DFT results

diamond cubic silicon (Fd-3m, No. 227), oxygen–gold defect pair (Oᵢ–Au_Si), q = -1, point group Cs by HSE06 at r2SCAN's lattice -> mean bond length d_O–Si from the defect O to its 2 nearest Si atoms (64-atom host supercell, 1×1×1 k-mesh) 1.619 angstrom
4H-silicon carbide (P6₃mc, No. 186), oxygen–silicon defect pair (Oᵢ–Si_C), 4H polytype, charge state -2, point group Cs by HSE06 at r2SCAN's lattice -> average distance between the defect O atom and 2 neighboring Si atoms 1.743 angstrom